Computed values

Zr₃Hf₃N₄O₆ in Cm was studied in DFT-PBEsol, where its CBM effective mass equals 0.99 mₑ. Within mBJ, ZnLiPSe₄ in I4̄ (lattice parameters set to LiZnPS₄ values) is found to have a CBM effective mass of 0.77 mₑ. Within DFT-PBE, Hf₂BiLiO₆ in C2/m (+1.6% equibiaxial strain in (001)) is found to have a CBM effective mass of 1.59 mₑ. AlGa₂InO₆ in R3 was studied in DFT-PBEsol, where its CBM effective mass equals 0.23 mₑ. Within BLYP, AgSrSCl in P4/nmm is found to have a CBM effective mass of 0.29 mₑ. Within LDA (VWN), lanthanum copper oxyselenide in P4/nmm (ε_biax = -1.5% in the (110) plane, all other strains zero) is found to have a CBM effective mass of 0.55 mₑ. NbPb₂AlO₆ in Pmm2 was studied in DFT-r2SCAN (remark: doubtful), where its CBM effective mass equals 1.12 mₑ. Within DFT-r2SCAN, Hf₂LaNaO₆ in P4/mmm (remark: doubtful: differences from other cells or methods may come from unequal k-meshes, smearings or other settings) is found to have a CBM effective mass of 0.83 mₑ. Within DFT-PBEsol, SnGeSiO₆ in P2 is found to have a CBM effective mass of 0.48 mₑ. Within GLLB-SC, Cd₄Zn₂SeTe₅ in Pmm2 is found to have a CBM effective mass of 0.09 mₑ. Mo₃WS₃Te₅ in Cm was studied in SCAN, where its CBM effective mass equals 0.61 mₑ. Sc₂MgGeO₆ in P2₁/c was studied in r²SCAN+D3(BJ), where its CBM effective mass equals 1.77 mₑ. SiCN₂H₅BrCl₂ in Pmm2 (pressure: 0.5 GPa) was studied in DFT (LDA), where its CBM effective mass equals 0.26 mₑ. rock-salt strontium monotelluride in Fm3̄m (ε_biax = +1.6% in the (001) plane, all other strains zero) was studied in DFT-r2SCAN (remark: doubtful), where its CBM effective mass equals 0.37 mₑ. GaInN₂ in P3m1 ([0001], [11̄00] shear strain component = +1.2%) was studied in PW91, where its CBM effective mass equals 0.06 mₑ. Within GFN1-xTB (tight binding), AlB₅N₆ in P6̄2m (uniaxially strained by +3% along [11̄00], zero transverse strain) (remark: doubtful) is found to have a CBM effective mass of 1.28 mₑ. Within DFT-r2SCAN, AlGa₂P₂Sb in P3m1 (remark: doubtful: the gap is so narrow that the bands may be inverted) is found to have a CBM effective mass of 0.14 mₑ. Within PBE+D3(BJ), W₄SSe₇ in Pm (+0.5% equibiaxial strain in (001)) (remark: doubtful) is found to have a CBM effective mass of 0.47 mₑ. Within DFT-PBEsol, SrC2N2S2 in C2/c (-3% biaxial strain in the (001) plane) (remark: doubtful) is found to have a CBM effective mass of 1.36 mₑ. Within WC, tetragonal lithium indate (+3% equibiaxial strain in (001)) is found to have a CBM effective mass of 0.31 mₑ. Within DFT (LDA), KMgSb in P4/nmm is found to have a CBM effective mass of 0.27 mₑ. Within DFT-PBE, AlNaCs₂Cl₆ in Fm3̄m is found to have a CBM effective mass of 0.43 mₑ. Within DFT-PBEsol, TiHfPb₂O₆ in P4/mmm (pressure: 3 GPa) (remark: doubtful) is found to have a CBM effective mass of 0.72 mₑ. Within DFT-PBE, Al₈In₂P₅Sb₅ in Cm (+4.5% [010] uniaxial strain) is found to have a CBM effective mass of 0.29 mₑ.